formula, space group, case, theory, remark, result
Sn3SiO8, P2/m, -, PBE, -, θD^el 577.0 K
alpha-quartz germanium(IV) oxide(0001), -, 7.6 Å film, HSEsol, -, ionization potential (IP) 9.6 eV
BiSbSeTe₂, R3m, "ultrathin sheet, 1 layer", PBE, -, theoretical smallest direct gap 1.114 eV
NbZrN2, P-6m2, -, r²SCAN, -, density of states N(E) averaged over approximately EF ± 0.4 eV 0.377 states/eV per atom
TaW, -, "film, in (100) orientation,, about 8 Å thick, with Ti for the outermost Ta", AM05, -, density of states N(E) averaged over approximately EF ± 0.2 eV 1.272 states/eV per atom
FeNiB₂, Amm2, "neutral iron vacancy (V_Fe), 24-atom cell, from the pure elements", PBEsol, -, energy of formation 1.9 eV
NbWAl₆, P4/mmm, "neutral aluminum vacancy (V_Al) (next to 8 Al, 2 Nb and 2 W), 32-atom cell", MS2, -, density of states N(E) averaged over approximately EF ± 0.4 eV 0.276 states/eV per atom
Hf2Se3S, Cm, "sheet, 3 layers", r²SCAN+rVV10, doubtful, ionization potential (IP) 5.9 eV